Simulation summary

a C vacancy near the interface of SiO2 on the (1-100) face of 4H-SiC (interface 2, 5.6 Å deep in SiC (4H polytype), site with Si coordination number 4) was studied in hybrid DFT (HSE06) (remark: one site in one model; this method missed its lab check; includes rebonding), where its vertical -1-to--2 level measured from the valence band maximum of 4H-SiC equals 3.45 eV, its E_relax after vertical transition (-1 → -2) equals 0.69 eV, its vertical -2-to--1 level measured from the valence band maximum of 4H-SiC equals 2.16 eV, its E_relax after vertical transition (-2 → -1) equals 0.61 eV and its ΔQ (-1/-2) equals 3.1 amu^½ Å.